DFT results

HSE06 gives the Zr<sub>4</sub>AlC<sub>2</sub>Sb (11-20) surface [P-6m2] (t<sub>film</sub> = 8.3 Å) a work function φ of 3.35 eV.
r2SCAN predicts that iridium copper boride (IrCuB) [Fdd2] has an electronic density of states near the Fermi level (within about 0.4 eV) of 0.214 states/eV per atom.
PBEsol predicts that the (010) surface of TiAl2 [Pmmn] (7.5 Å film) has an electronic density of states near the Fermi level (within about 0.2 eV) of 0.797 states/eV per atom.
r2SCAN+SOC gives the (110) surface plane of Sr-Mg-In compound Sr<sub>3</sub>MgIn<sub>2</sub> [P4/mmm] (t<sub>film</sub> = 8.6 Å) an electronic density of states near the Fermi level (within about 0.2 eV) of 0.935 states/eV per atom.